formula, space group, case, functional, remark, result
two-atom system of uncharged Ag and Pb in free space, -, "ΔE = E_pair − ΣE_atom, lowest electronic state identified", scalar-relativistic ωB97M-V, "not checked against measurements; lacks spin-orbit coupling, which matters here", pair potential V(r) at r = 1.2 Å 140.6 eV; pair potential V(r) at r = 1.3 Å 91.47 eV; pair potential V(r) at r = 1.4 Å 59.12 eV; pair potential V(r) at r = 1.5 Å 38.13 eV; pair potential V(r) at r = 1.6 Å 24.47 eV; pair potential V(r) at r = 1.8 Å 9.395 eV
(101)-oriented α-cristobalite SiO₂ with a single-silanol surface concentration of 4.9 × 10¹⁴ cm⁻², -, "C atom (in C9H22N3, which has no bond to the surface; bonded to H, N and 2 C; one of 2 alike) of reacted N,N'-diisopropyl-N'',N''-dimethylguanidine (turned into C9H22N3 (with H from the slab, with no bond to the surface)), adsorbate coverage of 0.61 per nm²", r²SCAN ΔSCF on r²SCAN+rVV10 geometries, not checked against measurements; other products may be lower, "core-level C 1s binding-energy shift (relative to C bonded to H, N and 2 C in gaseous Hguan, 1.45, 1.52 and 1.53 Å from its heavy neighbours) 1.32 eV; initial-state part of the C 1s shift (relative to C bonded to H, N and 2 C in gaseous Hguan, 1.45, 1.52 and 1.53 Å from its heavy neighbours) 1.79 eV; final-state (screening) part of the C 1s shift (relative to C bonded to H, N and 2 C in gaseous Hguan, 1.45, 1.52 and 1.53 Å from its heavy neighbours) -0.47 eV"
reaction SiF* → F* + Si* on Si-terminated hexagonal MoSi2(10-11), -, -, rev-vdW-DF2, -, "breaking F-Si bond distance at the TS 2.06 Å; TS imaginary mode frequency with a frozen slab (absolute value) 183 1/cm; q_ads(TS), net Bader charge -0.58 e; zero-point energy correction to the forward activation energy -0.03 eV"
"amorphous multicomponent oxide with In, Ga and Zn cations in a mole ratio of 5:1:6", -, "O atom (bonded to 4 Zn at 1.91 to 2.34 Å), defect-free, melt-quenched sample 1", r²SCAN with semicore states, such values missed their lab check; a learned potential made the glass, ¹⁷O C_Q 4.57 MHz
second transition state in the aqueous cleavage of the Ge-Ge bond of GeH(SiH3)2-GeH3 (a cluster model of SiGe) by water, -, "3 further explicit waters, in pure water, direct path with no adduct; at this point: H transfer", ωB97M-V/SMD//B3LYP-D4, -, IAO partial charge of the central Ge 0.44 e; IAO-derived partial atomic charge on the Ge being displaced -0.17 e
monoclinic HfO₂, P2₁/c, "Hᵢ–Fᵢ pair, charge +1, C1 symmetry, local vibrational mode: the 3rd highest of 3, a bend or wag of H across its bond to O", PBEsol at r²SCAN's lattice, may lie within the host's longitudinal optical band, harmonic frequency 832 1/cm
(2×1)-reconstructed Si(001) with all other surface sites left bare, -, "band of the Si-Cl stretch of Cl bonded to Si (mixed with the motion of the slab's own bonds; one mode per cell) at the reacting site before the step Cl* + H* → HCl(g) (at the two atoms of one dimer (Si-Cl and Ge-H)), cell area 2.4 nm²", r²SCAN+rVV10, -, d_avg of the bonds involved in the stretching mode 2.075 Å; longitudinal Cartesian force constant between the bonded atoms 13.7 eV/Å²; assigned motion's contribution to the vibrational band 68 %
diamond-cubic Ge, Fd-3m, "Al on Ge's site next to N on Ge's site, at the measured lattice, charge 0, atom: Ge with 3 Ge at 2.44 to 2.48 Å and 1 Al at 2.51 Å, 2.5 Å from the defect", HSE06 ΔSCF on r²SCAN geometries, such values missed their lab check; one k-point can split like atoms by about 0.3 eV, "EB(Ge 2p) − EB(Ge 2p, perfect crystal) -0.39 eV"
dissociative attachment process e + PH₂F → F + PH₂⁻ in the gas phase, -, -, ωB97M-V//ωB97X-D3(BJ), not checked against measurements, reaction threshold energy from thermochemistry at 0 K 3.57 eV
"RhCl(PF₃)₂* on NH-precovered Rh(111), 5.7 NH nm⁻²", -, surface cell area 1.57 nm², optB88-vdW//rev-vdW-DF2, the same calculation in rev-vdW-DF2 missed its lab check on clean surfaces; it may split as it lands, shift in adsorption energy vs. the clean surface (positive if weaker) 0.16 eV
the gas-phase dissociative ionization e⁻ + RuOF3 → RuF3 + O⁺ + 2 e⁻, -, -, ωB97M-V//ωB97X-D3(BJ), not checked against measurements, reaction threshold energy from thermochemistry at 0 K 17.51 eV
Mo(CO)(NO)* dissociation into Mo(CO)* and NO* on Mo(111), -, -, rev-vdW-DF2, this method puts whole depositions too far uphill, "energy change of the surface reaction, each species adsorbed on its own 0.24 eV"